compound & symmetry & case & theory & remark & result \\
\hline
Fe + Bi system (two neutral atoms in free space) & - & lowest electronic state found & scalar-relativistic r2SCAN & - & splitting between the two lowest-energy electron configurations found (R = 0.35 Å) 0.76 eV; splitting between the two lowest-energy electron configurations found (R = 0.4 Å) 0.09 eV; splitting between the two lowest-energy electron configurations found (R = 0.7 Å) 0.24 eV; splitting between the two lowest-energy electron configurations found (R = 0.9 Å) 0.02 eV; splitting between the two lowest-energy electron configurations found (R = 1 Å) 0.79 eV; splitting between the two lowest-energy electron configurations found (R = 1.1 Å) 0.86 eV \\
gas-phase dissociative electron attachment e⁻ + SnH3(SiMe3) → SnH2(SiMe3) + H⁻ & - & - & r2SCAN-D4//ωB97X-D3(BJ) & not checked against measurements & E$_{th}$ (thermochemical, 0 K) 2.33 eV \\
ThCr2Si2-type Co$_{2}$ScSi$_{2}$ & - & r2SCAN structure & LAK + Boltzmann transport with a constant mean free path & not checked against measurements & relative resistivity change in a transverse magnetic field (orbital effect, averaged over three axes, B times mean free path of 100 T nm) 0.30 %; relative resistivity change in a transverse magnetic field (orbital effect, averaged over three axes, B times mean free path of 1000 T nm) 13 %; orbital Δρ$_{∥}$/ρ$_{0}$ averaged over three axes at Bℓ = 100 T·nm 0.15 %; orbital Δρ$_{∥}$/ρ$_{0}$ averaged over three axes at Bℓ = 1000 T·nm 8.9 % \\
clean Si(111)-2×2 with adatoms & - & band of the antisymmetric deformation of CH3 bonded to Si (2 modes per cell) at the reacting site after the step SiH3CH3(g) → SiH2CH3* + H* (at an adatom and the nearest rest atom (bare Si and bare Si)), 1.5 nm² cell & r2SCAN+rVV10 & the product may have lower forms & intensity-weighted mean harmonic frequency 1438 cm-1; vibrational wavenumber in the harmonic approximation with hydrogen exchanged for deuterium 1038 cm-1 \\
2×1 dimer-reconstructed (100) face of Si$_{0.5}$Ge$_{0.5}$, with one Cl bonded to each dimer atom, once it has adsorbed 13.1 × 10¹⁴ O cm⁻² & - & reaction 1/2 O2(g) → O(surface), 1.23 nm² cell & RPBE//r2SCAN+rVV10 & r2SCAN+rVV10 missed its lab check on metals; a rebuilt layer, which a real surface needn't reach; one random arrangement of the alloy & average reaction energy from zero to this coverage -3.32 eV; average reaction energy from 6.5 per nm² to this coverage -3.42 eV \\
gas-phase reaction As(iBu)Cl2 → AsCl2 + iBu & - & - & CCSD(T)//PBE0-D3(BJ) & - & bond-breaking enthalpy at 298 K 261.9 kJ mol⁻¹ \\
MgO & Fm-3m & B on Mg's site next to F on O's site, charge +1, Cs symmetry, local vibrational mode: the 3rd highest of 3 & PBEsol at r2SCAN's lattice & its lab check passed, but had no case like this & harmonic frequency 787 cm-1 \\
first transition state in the aqueous cleavage of the Zn-O bond of Zn(OH)(H2O)2-OIn(OH)2(H2O) (a cluster model of an oxide of In, Ga, Zn or Sn, such as IGZO or ITO) by HCl & - & 3 further explicit waters, etchant at 1 mol/L, its parts already together, a path on which the metal first binds the new group; at this point: Zn-Cl forms & ωB97M-V/SMD//B3LYP-D4 & - & Wiberg bond index of the Zn–O bond to the leaving group 0.17; IAO net charge q(Zn) of the central atom 1.56 e; IAO-derived partial atomic charge on the O being displaced -1.02 e; WBI of the forming Zn–Cl bond 0.05 \\
SiHI adsorbed on Mo(110) & - & - & r2SCAN+rVV10//rev-vdW-DF2 & the same calculation in rev-vdW-DF2 missed its lab check; some starts fell apart, so it may be short-lived & formation energy relative to SiH$_{4}$(g), HI(g) and H$_{2}$(g) -2.95 eV \\
gas-phase ion-pair formation e⁻ + WF5(OiPr) → WF5⁻ + OiPr⁺ (rearranged) + e⁻ & - & - & PBE0-D3(BJ)//ωB97X-D3(BJ) & not checked against measurements & E$_{th}$ (thermochemical, 0 K) 7.35 eV \\
C54-TiSi$_{2}$(111) surface step SiH$_{2}$Cl$_{2}$(a) → SiHCl$_{2}$(a) + H(a) (Si-terminated, 3.7 N(CH$_{3}$)$_{2}$/nm² preadsorbed) & - & 1.36 nm² cell & optB88-vdW//rev-vdW-DF2 & the same calculation in rev-vdW-DF2 missed its lab check on clean surfaces' barriers; an adsorbed state may be short-lived; it may split as it lands; the layer rearranges into a higher form than its reference, and a lower one may exist & activation energy from the adsorbed reactant 0.49 eV \\
the gas-phase dissociative ionization e⁻ + WH → W + H⁺ + 2 e⁻ & - & - & PBE0-D3(BJ)//ωB97X-D3(BJ) & not checked against measurements; a ground state's spin is unsure & E$_{th}$ (thermochemical, 0 K) 16.39 eV \\